| Compound | Symmetry | Case | Method | Result |
|---|---|---|---|---|
| AgCd₂InS₄ (silver cadmium indium sulfide) | Pmn2₁ | (010) surface plane | r2SCAN+rVV10 | γ_surf 0.5 J/m^2 |
| intermetallic Ba₃Sn₂ | P4₃2₁2 | - | DFT (r2SCAN) | cell volume per atom 40 Å3/atom |
| IrGe (iridium germanide) | Pnma | - | DFT (r2SCAN) | B0 185 GPa |
| n = 2 Ruddlesden-Popper Na₂LaTa₂O₇ | - | - | DFT (r2SCAN) | magnetic moment 0.0 Bohr magnetons per atom |